We ran r2SCAN meta-GGA on Y$_{3}$Co$_{7}$Cu$_{2}$ in R$\bar{3}$m and found that its mean net atomic charge of Y from Bader analysis is 1.55 e, its mean net atomic charge of Co from Bader analysis is -0.54 e and its mean net atomic charge of Cu from Bader analysis is -0.43 e.

We ran r2SCAN meta-GGA on Rh$_{2}$CuZn$_{3}$ in Cmmm and found that its average volume of rhodium atoms by Bader partitioning is 16.5 Å3, its average volume of copper atoms by Bader partitioning is 12.4 Å3 and its average volume of zinc atoms by Bader partitioning is 11.0 Å3.

When C6H6ClNO2 in P21/c is calculated with r²SCAN+rVV10, the average volume of carbon atoms by Bader partitioning is 8.9 Å3, the average volume of hydrogen atoms by Bader partitioning is 5.8 Å3, the average volume of oxygen atoms by Bader partitioning is 15.7 Å3, the average volume of nitrogen atoms by Bader partitioning is 13.1 Å3 and the average volume of chlorine atoms by Bader partitioning is 30.2 Å3.

When TlRhF$_{4}$ in C2/c is calculated with r2SCAN meta-GGA, the density of states effective mass for electrons is 3.7 m_0, the effective conduction band density of states (300 K) is 1.8e+20 cm⁻³, the splitting between the lowest and second-lowest conduction bands is 0.73 eV, the effective mass of a hole (m*$_{h}$) is 2.8 m_0, the valence band DOS mass is 6.2 m_0 and the valence band effective density of states N$_{v}$ at 300 K is 3.9e+20 cm⁻³.